With HSE, we obtain for polar orthorhombic Hf<sub>0.5</sub>Zr<sub>0.5</sub>O<sub>2</sub> with Ge substituting for 6.25% of the cations (stress-free, one quasi-random Hf15Zr15Ge2O64 cell) (remark: not checked against measurements) an average high-frequency dielectric constant ε<sub>∞</sub> of 4.50. Calculations on S segregant at the Ti-terminated Mo(110)/TiN(111) coincidence interface (one solute atom per 0.98 nm², matched at 14:13 surface cells, rotated by 0.8°, TiN strained by 0.2% and -2.7%) with RPBE (remark: the same calculation in r2SCAN missed its lab check; an idealized interface, with no sites tried inside the TiN) yield a Rice-Wang embrittlement energy per solute atom, signed negative for embrittlers and positive for cohesion enhancers, solute ending up on the Mo fracture surface of -3.10 eV.